At the r²SCAN level, RbNaCu2Br4 (I222) shows a formation energy of -1.10 eV/atom.

According to r²SCAN, tetragonal LaW3O9 (P4/mmm) has a formation energy of -2.54 eV/atom.

At the GGA-PBEsol level, monoclinic In2TeSe2 (Cc) shows a formation energy of -0.40 eV/atom.

At the HSE level, trigonal CaSn2N2 (P-3m1) shows a formation energy of -0.24 eV/atom.